Computed values

CsCl-type LaZn in Pm-3m, no. 221, (110) facet, slab thickness = 8.0 Å
functional: DFT (PBE)
work function: 3.14 eV